Calculated properties

Task: estimate the r2SCAN meta-GGA result for an O atom (bonded to 1 In and 2 Ga; 3.91 Å from the defect) at an O vacancy holding one H (charge -1; as H on metal; the missing O was bonded to 1 In and 3 Zn; nearest metals Zn at 1.7 Å, In at 2.0 Å, Zn at 2.3 Å, Zn at 3.1 Å and Zn at 3.2 Å) in amorphous InGaZnO4 of low density (4.75 g/cm³) (remark: such values missed their lab check; a learned potential made the glass; it may ionize in a larger cell; metals trap two of the electrons, and in HSE06 such forms are almost never as stable as charge +1).
Answer: nuclear quadrupole coupling constant C_Q of ¹⁷O 5.02 MHz and electric field gradient asymmetry parameter 0.59